HfCp2Me2 adsorbed on bare θ-TaN(0001), ending in Ta, coverage 1.12 per nm², intact
functional: r²SCAN+rVV10
remark: partly dissociated, with a bond stretched by over 18%; the surface is metastable, as it has a lower form; at best metastable, as a reacted form is lower in r2SCAN+rVV10
shortest bond from adsorbate H to surface Ta: 1.94 Å
maximum change in Hf–C bond length upon adsorption: 1.767 Å
maximum change in C–H bond length upon adsorption: 0.115 Å